Simulation summary

PBE run on MgCd4Se3Te2 [R3m] finished: electron band mass = 0.08 m₀
PBE+D2 run on SnGePCl [Pmn21] finished: electron band mass = 0.46 m₀
PW91 run on InGaBAlP4 [Pm] finished: electron band mass = 0.47 m₀
PBE run on Cu2InGaO4 [P-3m1] finished: electron band mass = 0.46 m₀
PBEsol run on Cs2Pb2Cl3I3 [Pmmm] finished: electron band mass = 0.17 m₀
WC run on HfTiSiGeO8 [I-4m2] (remark: doubtful) finished: electron band mass = 4.63 m₀
r²SCAN run on LuGaO3 [C2/m] finished: electron band mass = 0.36 m₀
PBEsol+D3(BJ) run on In2Al3GaN6 [Cm] finished: electron band mass = 0.19 m₀
PBEsol run on InGa3Al2P2As4 [Pm] finished: electron band mass = 0.07 m₀
r2SCAN+D3(BJ) run on ordered Hf0.8Zr0.2Se2 [C2/m], 2D sheet, 1 layer (remark: doubtful) finished: electron band mass = 0.38 m₀
rVV10 run on Ge4STeSe2 [Pm] finished: electron band mass = 0.24 m₀
PBEsol run on Sc2InGaO6 [R3] finished: electron band mass = 0.43 m₀
PBE run on ScInGe2O7 [C2] finished: electron band mass = 0.36 m₀
GLLB-SC run on 2H-WSSe [P63mc] finished: electron band mass = 0.49 m₀
PBEsol run on Mg2ZnHgSTe3 [Pmm2] finished: electron band mass = 0.11 m₀
GLLB-SC run on ZrSSe [P3m1] finished: electron band mass = 0.59 m₀